Computed values

r2SCAN+rVV10+SOC gives GaInLa2 (P4/mmm) an electronic DOS in a window of about ±0.2 eV centered on the Fermi energy of 0.504 states/eV per atom and a mean Fermi velocity ⟨v_F⟩ of 3.897 10⁵ m/s.